Calculated properties

According to LAK on r²SCAN geometries, an O atom (bonded to 2 In and 1 Ga; 3.26 Å from the defect) at an O vacancy holding one H (charge -1; as H on metal; the missing O was bonded to 3 In; nearest metals In at 1.6 Å, In at 1.9 Å, In at 2.1 Å, Zn at 3.0 Å and Zn at 3.3 Å) in low-density non-crystalline InGaZnO4 (mass density 4.75 g/cm³) (remark: such values missed their lab check; a learned potential made the glass; it may ionize in a larger cell; metals trap two of the electrons, and in HSE06 such forms are almost never as stable as charge +1) has a ¹⁷O quadrupolar coupling constant C_Q of 2.67 MHz.